WCl$_{5}$ adsorbed on low-cristobalite SiO$_{2}$(101) with a surface F density of 4.9 nm⁻², 0.61 intact molecules per nm²
functional: RPBE-D3//r2SCAN+rVV10
remark: not checked against measurements
adsorption energy (negative if bound): -0.34 eV

HBr adsorbate on a clean amorphous HfO$_{2}$ substrate, 0.84 intact molecules per nm²
functional: r2SCAN+rVV10
remark: one small patch, and a learned potential made the glass; at best metastable, as a reacted form is lower in r2SCAN+rVV10
deformation energy of the surface: 0.08 eV
deformation energy of the adsorbate: 0.00 eV
interaction energy of the deformed adsorbate and surface: -0.69 eV
nonlocal dispersion term of the adsorption energy: -0.18 eV
zero-point energy change on adsorption: 0.04 eV
highest harmonic wavenumber of the adsorbate: 2583 cm-1

Ru1 Si1 (space group Pm$\bar{3}$m, no. 221), titanium on the ruthenium site
functional: RPBE on r2SCAN geometries
remark: not checked against measurements
solution energy (against bulk Ti and bulk Ru): 1.24 eV

bilayer of a-Al$_{2}$O$_{3}$ on top of a-InGaZnO$_{4}$, O atom (bonded to 1 H at 0.96 Å, 1 Zn at 1.96 Å and 2 In at 2.20 to 2.36 Å; bonded to the added H; 3.1 Å into the amorphous InGaZnO4 from the interface) at an O vacancy with added H (charge +3; 2.1 Å into the amorphous InGaZnO4 from the interface) in a stack
functional: HSE06 ΔSCF
remark: atoms' shifts narrowly missed their lab check; one small model of the interface; includes a wider rearrangement of the stack; an unsure alignment; atoms move off their sites; the passivant doesn't stay bonded at the defect
core-level O 1s binding-energy shift (relative to the same atom without the defect): 2.49 eV

pristine m-ZrO$_{2}$(001), ordered monolayer of the thiol C4H10S (R-SH → RS* + H*, R = butyl, H* on a surface anion)
functional: r2SCAN+rVV10 on rev-vdW-DF2 geometries
remark: this kind of calculation missed its lab check
packing density with the lowest energy per molecule (out of 2.48 and 3.73): 2.48 molecules/nm²

Ir (space group Fm-3m), cleavage through a sheet of As on Ir sites in the (111) plane, 3.91 As per nm² or 1 per 4 primitive cells of the plane, neutral cell, cut between atomic planes 2.22 Å apart
functional: r2SCAN+rVV10 on r2SCAN geometries
remark: not checked against measurements
change in the rigid work of separation per As atom (from the pure crystal's): -1.53 eV
peak traction (in rigid separation, estimated at r2SCAN's peak opening): 36.0 GPa
relative change in the peak traction (from the pure crystal's, estimated at r2SCAN's peak opening): -20.2 %

antiparallel bilayer of GaSe-type AlSe on ZrS2 in AbC CbbC stacking, site letters run upward, cations lowercase and anions uppercase, layers constrained to equal in-plane lattice constants
functional: HSE06-D3(BJ) on r2SCAN+rVV10 geometries
remark: not checked against measurements
electrostatic potential step (vacuum above minus below): 98.7 mV

the reaction HCOOH* → CHOH* + O* on Ru(0001) precovered with 2.9 PF3 per nm², 1.02 nm² cell
functional: harmonic transition-state theory on r2SCAN+rVV10//rev-vdW-DF2
remark: the same calculation in rev-vdW-DF2 missed its lab check on clean surfaces' barriers; an adsorbed state may be short-lived
log10 of the backward rate constant in s⁻¹ (300 °C, per site at unit coverages): 1.4

wurtzite-type GaN with lithium substituted on 8.33% and phosphorus on 8.33% of the cation sites, zero external stress, single Ga$_{40}$Li$_{4}$P$_{4}$N$_{48}$ SQS cell, concerted ferroelectric switching via layered hexagonal geometry
functional: GGA-PBEsol
remark: the same calculation in r2SCAN+rVV10 missed its lab check; real films switch at far lower fields
intrinsic coercive field from the path's steepest slope (forward): 33.8 MV/cm
intrinsic coercive field from the path's steepest slope (backward): 34.8 MV/cm

cubic CeO$_{2}$, boron on the oxygen site
functional: HSE06 hybrid DFT
remark: this charge state isn't settled
distance from the B atom to its nearest neighbour, O (charge +5): 1.38 Å
displacement of the B atom from the lattice site (charge +5): 1.47 Å

SiH$_{3}$Cl* → SiH$_{3}$* + Cl* step on Ni-terminated δ-Ni$_{2}$Si(100), indexed with b < a < c, at an Si precoverage of 13.4 nm⁻², surface cell area 1.05 nm²
functional: rev-vdW-DF2
remark: this method missed its lab check on clean surfaces' barriers; it binds differently on the clean surface
energy of the transition state less that on the clean surface, both relative to the gas: 1.40 eV

amorphous In-Zn oxide (In:Zn = 1:3), O atom (bonded to 2 In and 2 Zn at 1.98 to 2.22 Å), defect-free, quenched sample 5
functional: r2SCAN with semicore states
remark: such values missed their lab check; a learned potential made the glass
quadrupole coupling C_Q of ¹⁷O: -1.70 MHz